DFT results

formula	space group	case	theory	ionization energy [eV]
Y5Co2O12	P1	(010) surface, ending in 2 Y over 4 O, from the bulk band edges	HSE06	4.64